DFT results

Calculations on the gas-phase reaction Sc2Cl6 → 2 ScCl3 with CCSD(T)//PBE0-D3(BJ) (remark: not checked against measurements) yield a ΔH_298 of dissociation of 214.5 kJ/mol.
Calculations on the gas-phase reaction [AlCl2(NEtMe)]2 → 2 AlCl2(NEtMe) with PBE0-D3(BJ) (remark: not checked against measurements) yield a dissociation enthalpy (T = 298 K) of 281.2 kJ/mol and a reaction entropy change at 298 K, 1 bar of 240 J/(mol K).
Calculations on the gas-phase reaction [AlH2Br]2 → 2 AlH2Br with PBE0-D3(BJ) (remark: not checked against measurements) yield a dissociation enthalpy (T = 298 K) of 132.3 kJ/mol and a reaction entropy change at 298 K, 1 bar of 151 J/(mol K).
With r2SCAN-D4//PBE0-D3(BJ), we obtain for the gas-phase reaction [InH2(NMe2)]2 → 2 InH2(NMe2) (remark: not checked against measurements) a dissociation enthalpy (T = 298 K) of 194.7 kJ/mol.
Calculations on the gas-phase reaction [ZnH(vinyl)]2 → 2 ZnH(vinyl) with r2SCAN-D4//PBE0-D3(BJ) (remark: not checked against measurements) yield a dissociation enthalpy (T = 298 K) of 46.0 kJ/mol.
Calculations on the gas-phase reaction [ZnMe(SMe)]2 → 2 ZnMe(SMe) with CCSD(T)//PBE0-D3(BJ) (remark: not checked against measurements) yield a dissociation enthalpy (T = 298 K) of 105.5 kJ/mol.
Calculations on the gas-phase reaction [VH4]2 → 2 VH4 with PBE0-D3(BJ) (remark: not checked against measurements; a species has a lower, rearranged form) yield a dissociation enthalpy (T = 298 K) of 261.1 kJ/mol and a reaction entropy change at 298 K, 1 bar of 155 J/(mol K).
Calculations on the gas-phase reaction [ScBr3]2 → 2 ScBr3 with ωB97M-V//PBE0-D3(BJ) (remark: not checked against measurements) yield a dissociation enthalpy (T = 298 K) of 189.0 kJ/mol, a Gibbs energy change on reaction at 298 K and 1 bar of 136 kJ/mol, a Gibbs energy change on reaction at 500 K and 1 bar of 97 kJ/mol and a Gibbs energy change on reaction at 700 K and 1 bar of 58 kJ/mol.